Calculated properties

Compound, Symmetry, Case, Functional, Remark, Result
(0001) surface of β-Si3N4 with NH2 and NH coverages of 6.0 and 6.0 nm⁻², -, "surface N atom (bonded to 2 H and Si, and to Hf of the adsorbate; 0.2 Å above the adsorbate-free surface's top heavy atom) beside the adsorbed product of the step N-H* + HfCp(NMe2)3 → N-Hf(NMe2)3* + CpH, adsorbate coverage of 0.67 per nm²", r2SCAN on r2SCAN+rVV10 geometries, the product may have lower forms, "Bader charge of N (ground state) -1.62 e; Bader charge of N (with the core hole, counting its charge) -1.44 e"
"hydroxylated MgO(111), with 13.1 bridging OH per nm²", -, "surface Mg atom (bonded to 5 O; 1.1 Å below the adsorbate-free surface's top heavy atom; one of 2 alike) beside intact adsorbed SiCl4, coverage 1.09 per nm²", r2SCAN ΔSCF on r2SCAN+rVV10 geometries, "its lab check passed, but had no case like this; its calibration, in a metal, may not carry over; a bond of the surface opens", "core-level Mg 2p3/2 binding energy (from the vacuum level of the adsorbate-free surface, calibrated to one measured line) 51.83 eV"
IL-type (ilmenite) NdScO3, -, "space group R-3, zero stress", HSE06 on r2SCAN+rVV10 geometries, not checked against measurements; the ilmenite-type cell's phonons weren't tested; 4f levels left out, theoretical band gap 5.57 eV
amorphous In-Ga-Zn oxide (In:Ga:Zn = 2:1:1), -, "Ga atom (bonded to 4 O at 1.82 to 1.94 Å), defect-free, quenched sample 1", HSE06 on r2SCAN geometries, "such values missed their lab check; a learned potential made the glass; the sign means little, as η is near 1", quadrupole coupling C_Q of ⁷¹Ga -16.6 MHz
the reaction H2* + Cl* → HCl* + H* on Mo(110) precovered with 8.9 Cl per nm², -, 1.12 nm² cell, r2SCAN+rVV10//rev-vdW-DF2, "the same calculation in rev-vdW-DF2 missed its lab check on clean surfaces' barriers; the layer rearranges into a higher form than its reference, and a lower one may exist; the barrier may be too high, as the path starts above the reactants' lowest state", reverse activation barrier from the separately adsorbed products 0.83 eV
RuSi, Pm-3m, "free-standing 0.21 nm thick (110) film, 1 atomic layer, 300 K, current along [001]", r²SCAN, "not checked against measurements; magnetic here, unlike the bulk, perhaps spuriously", ballistic conductance per width (Fermi level shifted by -0.2 eV) 3.06 G₀/nm; ballistic conductance per width (Fermi level shifted by -0.1 eV) 3.06 G₀/nm; ballistic conductance per width (Fermi level shifted by +0.1 eV) 3.22 G₀/nm; ballistic conductance per width (Fermi level shifted by +0.2 eV) 3.37 G₀/nm
amorphous InGaZnO4 (cooled at 270 K/ps), -, "In atom (bonded to 5 O; 3.78 Å from the defect) at an O vacancy (charge +2; the missing O was bonded to 2 In and 2 Zn; nearest metals In at 2.4 Å, Zn at 2.4 Å, In at 2.4 Å, Zn at 2.5 Å and Zn at 3.2 Å)", HSE06 on r2SCAN geometries, "such values missed their lab check, which had only other elements; a learned potential made the glass", quadrupole coupling C_Q of ¹¹⁵In 352 MHz
gaseous MoCp2F2⁻, -, "quartet, rearranged, anion of: bis(cyclopentadienyl)difluoromolybdenum", PBE0-D3(BJ)//ωB97X-D3(BJ), -, electronic energy of the doublet relative to the quartet 0.33 eV
"(2,4-dimethylpentadienyl)(ethylcyclopentadienyl)ruthenium adsorbed on amorphous SiO2 with 4.1 OH per nm²", -, molecularly adsorbed at 0.69 per nm², RPBE-D3//r2SCAN+rVV10, "the same calculation in r2SCAN+rVV10 missed its lab check; one small patch, and a learned potential made the glass; the surface is metastable, as it has a lower form", adsorption energy (negative if bound) -1.24 eV
the reaction Ta(CH3)F4* + H* → TaF4* + CH4* on Al-terminated Al3Ta(110), -, -, harmonic transition-state theory on rev-vdW-DF2, this method missed its lab check on barriers, "log10 of the backward rate constant in s⁻¹ (300 °C, per site at unit coverages) 0.2"
diamond cubic Si, "Fd-3m, #227", "substitutional Br, +1 charge state, 1 × 10²⁰ defects per cm³, excluding phonon scattering by free carriers", HSE06 (partly with r2SCAN force constants) + T-matrix and Boltzmann transport, "the same calculation in r2SCAN missed its lab check on dopants that give free carriers; rough, as its electronic state depends on the k-points", lattice thermal conductivity at 300 K (free paths limited by boundaries to 20 nm) 12.8 W/(m K); lattice thermal conductivity at 300 K (free paths limited by boundaries to 100 nm) 22.7 W/(m K); lattice thermal conductivity at 300 K (free paths limited by boundaries to 1000 nm) 32.2 W/(m K)
CH2CHCHCO(ads) → CHCHCHCO(ads) + H(ads) on the Ru(0001) surface, -, -, RPBE//rev-vdW-DF2, not checked against measurements, reaction energy (each species adsorbed separately) -0.24 eV
polar orthorhombic (Pca21) Hf0.5Zr0.5O2 with Al on 6.25% of the cation sites and Ta on 6.25% of the cation sites, -, "(001) film at -2% biaxial strain, one quasi-random Hf14Zr14Al2Ta2O64 cell", r²SCAN, not checked against measurements, lattice constant a 5.168 Å; lattice constant b 4.910 Å; lattice constant c 5.117 Å
hydroxylated α-Al2O3(0001) surface with 15.3 bridging OH groups per nm², -, "band of the symmetric Mo-F stretch of F bonded to Mo (mixed with the bend of OH bonded to two Al; one mode per cell) at the reacting site after the step O-H* + O-MoF5* → (O)2MoF4* + HF (earlier: MoF6 binds at O-H and loses F as HF), supercell cross-section 1.4 nm²", r2SCAN+rVV10, "such values missed their lab check in r2SCAN+rVV10; the product may have lower forms; less sure, as it couples to atoms that were held", harmonic wavenumber 624 cm-1
the aqueous equilibrium [Co(H2O)6]²⁺ + CHO2⁻ ⇌ [Co(CHO2)(H2O)5]⁺ + H2O, -, "ligand, in any protonation state: formate", PBE0-D3(BJ)/SMD//B3LYP-D4 with no outer waters, the same calculation in ωB97M-V/SMD missed its lab check; the method's mean absolute error on like measurements is 8.8 log units, log10 of the binding constant at 25 °C 6.5
C vacancy near the interface of SiO2 on 4H-SiC(11-20), -, "in 4H-SiC, d = 3.8 Å from interface 1, site CN = 4 (Si)", HSE, one site in one model; this method missed its lab check, transition level above valence band of 4H-SiC (+2/+1) 1.51 eV; transition level below conduction band of 4H-SiC (+2/+1) 1.63 eV; transition level above valence band of amorphous SiO2 (+2/+1) 3.90 eV; transition level below conduction band of amorphous SiO2 (+2/+1) 3.57 eV; transition level above valence band of 4H-SiC (+1/0) 1.66 eV; transition level below conduction band of 4H-SiC (+1/0) 1.48 eV